AgAl3Ba2Zn4 [P-4m2, No. 115], Li on the Ag site (Li_Ag), 1 out of 4 / PET-OMat-S (machine-learned potential) / substitutional energy 0.03 eV
2H-NbS2, Y on the Nb site (Y_Nb), 1 out of 8 / LDA (remark: doubtful: it includes the strain energy of another functional's geometry) / substitutional energy 0.23 eV